LaAu$_2$ZnSi [I$\bar{4}$m2] | r2SCAN meta-GGA | partial DOS of La 5d states at E$_F$ per eV and La atom: 0.80 | partial DOS of La 4f states at E$_F$ per eV and La atom: 0.10 | partial DOS of Au 5d states at E$_F$ per eV and Au atom: 0.069 | partial DOS of Zn 3d states at E$_F$ per eV and Zn atom: 0.008 | partial DOS of Si 3p states at E$_F$ per eV and Si atom: 0.26
Y$_5$Te$_3$ [P6$_3$/mcm] | r²SCAN+rVV10 | partial DOS of Y 4d states at E$_F$ per eV and Y atom: 0.70 | partial DOS of Te 5s states at E$_F$ per eV and Te atom: 0.007 | partial DOS of Te 5p states at E$_F$ per eV and Te atom: 0.055
Y3Pt2Si3 [Cmcm] | r2SCAN meta-GGA | partial DOS of Y 4d states at E$_F$ per eV and Y atom: 0.33 | partial DOS of Pt 5d states at E$_F$ per eV and Pt atom: 0.15 | partial DOS of Si 3p states at E$_F$ per eV and Si atom: 0.17
WMo2Al8 [C2/m] | r2SCAN meta-GGA | partial DOS of W 5d states at E$_F$ per eV and W atom: 0.048 | partial DOS of Mo 4d states at E$_F$ per eV and Mo atom: 0.11 | partial DOS of Al 3p states at E$_F$ per eV and Al atom: 0.022
Sc$_3$Ir$_2$CuAl$_3$ [P$\bar{6}$2m] | r2SCAN meta-GGA | partial DOS of Sc 3d states at E$_F$ per eV and Sc atom: 0.75 | partial DOS of Ir 5d states at E$_F$ per eV and Ir atom: 0.50 | partial DOS of Cu 3d states at E$_F$ per eV and Cu atom: 0.11 | partial DOS of Al 3p states at E$_F$ per eV and Al atom: 0.56
Co$_5$RuGa$_6$ [Cmmm] | r2SCAN meta-GGA | partial DOS of Co 3d states at E$_F$ per eV and Co atom: 0.29 | partial DOS of Ru 4d states at E$_F$ per eV and Ru atom: 0.29 | partial DOS of Ga 4s states at E$_F$ per eV and Ga atom: 0.006 | partial DOS of Ga 4p states at E$_F$ per eV and Ga atom: 0.081
Y$_3$SbSe [Pnma] | r²SCAN+rVV10 | partial DOS of Y 4d states at E$_F$ per eV and Y atom: 0.71 | partial DOS of Sb 5s states at E$_F$ per eV and Sb atom: 0.012 | partial DOS of Sb 5p states at E$_F$ per eV and Sb atom: 0.064 | partial DOS of Se 4p states at E$_F$ per eV and Se atom: 0.068
Mg$_3$Ni$_2$In$_7$ [Cmmm] | r2SCAN meta-GGA | partial DOS of Ni 3d states at E$_F$ per eV and Ni atom: 0.47 | partial DOS of In 5s states at E$_F$ per eV and In atom: 0.11 | partial DOS of In 5p states at E$_F$ per eV and In atom: 0.36
CrNi$_2$Ir [Pmm2] | r2SCAN meta-GGA | partial DOS of Cr 3d states at E$_F$ per eV and Cr atom: 0.68 | partial DOS of Ni 3d states at E$_F$ per eV and Ni atom: 1.00 | partial DOS of Ir 5d states at E$_F$ per eV and Ir atom: 0.66
B19 AuCd | r2SCAN meta-GGA | partial DOS of Au 5d states at E$_F$ per eV and Au atom: 0.049 | partial DOS of Cd 4d states at E$_F$ per eV and Cd atom: 0.005
La$_4$Zn$_2$S [C2/m] | r2SCAN meta-GGA | partial DOS of La 5d states at E$_F$ per eV and La atom: 1.00 | partial DOS of La 4f states at E$_F$ per eV and La atom: 0.096 | partial DOS of Zn 3d states at E$_F$ per eV and Zn atom: 0.011 | partial DOS of S 3p states at E$_F$ per eV and S atom: 0.044
Sr2CaGeN [P4/mmm] | r²SCAN+rVV10 | partial DOS of Sr 4d states at E$_F$ per eV and Sr atom: 0.37 | partial DOS of Ca 3d states at E$_F$ per eV and Ca atom: 0.22 | partial DOS of Ge 4s states at E$_F$ per eV and Ge atom: 0.008 | partial DOS of Ge 4p states at E$_F$ per eV and Ge atom: 1.61 | partial DOS of N 2p states at E$_F$ per eV and N atom: 0.35
orthorhombic Hf2AuN [Cmcm] | r2SCAN meta-GGA | partial DOS of Hf 5d states at E$_F$ per eV and Hf atom: 0.36 | partial DOS of Au 5d states at E$_F$ per eV and Au atom: 0.049 | partial DOS of N 2p states at E$_F$ per eV and N atom: 0.046
Mg$_5$Zn$_{12}$Al$_2$ [C2/m] | r2SCAN meta-GGA | partial DOS of Zn 3d states at E$_F$ per eV and Zn atom: 0.008 | partial DOS of Al 3p states at E$_F$ per eV and Al atom: 0.35
Sr$_3$YMg$_4$ [P4/mmm] | r2SCAN meta-GGA | partial DOS of Sr 4d states at E$_F$ per eV and Sr atom: 0.97 | partial DOS of Y 4d states at E$_F$ per eV and Y atom: 1.17
YIrAl11 [C2/m] | r2SCAN meta-GGA | partial DOS of Y 4d states at E$_F$ per eV and Y atom: 0.65 | partial DOS of Ir 5d states at E$_F$ per eV and Ir atom: 0.35 | partial DOS of Al 3p states at E$_F$ per eV and Al atom: 0.23
Rh$_4$Sb [I4/m] | r2SCAN meta-GGA | partial DOS of Rh 4d states at E$_F$ per eV and Rh atom: 1.38 | partial DOS of Sb 5s states at E$_F$ per eV and Sb atom: 0.031 | partial DOS of Sb 5p states at E$_F$ per eV and Sb atom: 0.17
NbNiAl [Amm2] | r2SCAN meta-GGA | partial DOS of Nb 4d states at E$_F$ per eV and Nb atom: 1.19 | partial DOS of Ni 3d states at E$_F$ per eV and Ni atom: 0.71 | partial DOS of Al 3p states at E$_F$ per eV and Al atom: 0.20
Zr3AgN [Pm-3m] | r2SCAN meta-GGA | partial DOS of Zr 4d states at E$_F$ per eV and Zr atom: 0.73 | partial DOS of Ag 4d states at E$_F$ per eV and Ag atom: 0.10 | partial DOS of N 2p states at E$_F$ per eV and N atom: 0.045
CrZr$_3$Te$_8$ [R$\bar{3}$m] | r²SCAN+rVV10 | partial DOS of Cr 3d states at E$_F$ per eV and Cr atom: 0.12 | partial DOS of Zr 4d states at E$_F$ per eV and Zr atom: 0.18 | partial DOS of Te 5s states at E$_F$ per eV and Te atom: 0.003 | partial DOS of Te 5p states at E$_F$ per eV and Te atom: 0.29
Sc$_3$IrGa$_2$AlGe$_2$ [Amm2] | r2SCAN meta-GGA | partial DOS of Sc 3d states at E$_F$ per eV and Sc atom: 0.50 | partial DOS of Ir 5d states at E$_F$ per eV and Ir atom: 0.17 | partial DOS of Ga 4s states at E$_F$ per eV and Ga atom: 0.012 | partial DOS of Ga 4p states at E$_F$ per eV and Ga atom: 0.12 | partial DOS of Al 3p states at E$_F$ per eV and Al atom: 0.10 | partial DOS of Ge 4s states at E$_F$ per eV and Ge atom: 0.009
Ca3Ag7Ge4 [C2/m] | r2SCAN meta-GGA | partial DOS of Ca 3d states at E$_F$ per eV and Ca atom: 0.30 | partial DOS of Ag 4d states at E$_F$ per eV and Ag atom: 0.067 | partial DOS of Ge 4s states at E$_F$ per eV and Ge atom: 0.027 | partial DOS of Ge 4p states at E$_F$ per eV and Ge atom: 0.61
Ba$_4$Pd$_3$Ag [Pmm2] | r2SCAN meta-GGA | partial DOS of Ba 5d states at E$_F$ per eV and Ba atom: 0.50 | partial DOS of Pd 4d states at E$_F$ per eV and Pd atom: 0.070 | partial DOS of Ag 4d states at E$_F$ per eV and Ag atom: 0.018
Y$_2$InC [R$\bar{3}$m] | r2SCAN meta-GGA | partial DOS of Y 4d states at E$_F$ per eV and Y atom: 0.45 | partial DOS of In 5s states at E$_F$ per eV and In atom: 0.058 | partial DOS of In 5p states at E$_F$ per eV and In atom: 1.01 | partial DOS of C 2p states at E$_F$ per eV and C atom: 0.14